First-principles data

cubic perovskite KNiF₃, (2 1 0) surface, top layer half a layer of KF, then NiF₂, from the bulk band edges
functional: hybrid DFT (HSE06)
ionisation energy: 7.14 eV